Calculated properties

We ran ωB97X-D3(BJ) on the gas-phase reaction between Sn(CH3)4 and SiCl2 yielding the insertion product Sn(SiCl2CH3)(CH3)3 and found that its Hirshfeld charge on the Sn in the product is 0.40 e and its Hirshfeld charge on the Si in the product is 0.24 e.